Simulation summary

unsupported (100) nanosheet of 7 cation layers taken from cubic rock-salt MgO (Fm-3m), 3×3 cell, bare, doped with 1 Ca for Mg per 79 Å² cell, dopants in the second cation layer
functional: PBEsol on r2SCAN+rVV10 geometries
remark: not checked against measurements
solution energy (taking up rock-salt CaO and giving off rock-salt MgO): 0.963 eV per Ca
change on doping in the vacuum-level step (face near the dopants minus far face): 0.03 eV

M-phase (P21/c) HfO2 (-111) film with 6 layers of metal ions and vacuum on both sides, bare, doped with 1 Ca for Hf and 1 O vacancy per 44 Å² cell, dopants in the second cation layer
functional: one-shot HSE06 on r2SCAN+rVV10 orbitals and geometries
remark: not checked against measurements
solution energy (taking up rock-salt CaO and giving off monoclinic HfO2): 1.184 eV per Ca